{"compound": "In₂O₆SiSn", "space_group": "P31m, trigonal", "method": "AM05", "remark": "doubtful: it includes the strain energy of another functional's geometry", "formation energy referenced to the P-31m phases of InSiO₃ and InSnO₃ [meV per atom]": -18.02}